Simulation summary

Ta5W [Cmmm]
functional: LDA
N(E) within ~0.2 eV of E$_{F}$: 1.141 states/eV per atom

MgZr$_{2}$Ti [P4/mmm, no. 123]
functional: r2SCAN
N(E) within ~0.2 eV of E$_{F}$: 0.855 states/eV per atom

Ni$_{3}$Ge$_{2}$ [Pmma, no. 51]
functional: HSEsol
N(E) within ~0.2 eV of E$_{F}$: 0.369 states/eV per atom

Ti$_{2}$MoSb [P4/mmm, no. 123], (110) surface plane, 12.0 Å thick
functional: HISS
N(E) within ~0.2 eV of E$_{F}$: 0.383 states/eV per atom

Y$_{3}$Ru$_{2}$Au [P4/mmm, no. 123], (110) surface plane, 9.6 Å thick
functional: HISS
N(E) within ~0.2 eV of E$_{F}$: 0.570 states/eV per atom

Mo$_{2}$CoNi$_{2}$Si$_{4}$ [P$\bar{3}$m1, no. 164], (10$\bar{1}$0) surface plane, 6.5 Å thick
functional: SG4
N(E) within ~0.2 eV of E$_{F}$: 0.687 states/eV per atom

RuPdGa$_{2}$ [Fm$\bar{3}$m, no. 225], (110) surface plane, 10.7 Å thick
functional: r2SCAN+SOC
remark: doubtful
N(E) within ~0.2 eV of E$_{F}$: 0.402 states/eV per atom

Ag$_{3}$Sn [P6$_{3}$/mmc, no. 194], (10$\bar{1}$0) surface plane, 10.3 Å thick
functional: v2-sregTM
remark: doubtful
N(E) within ~0.2 eV of E$_{F}$: 0.410 states/eV per atom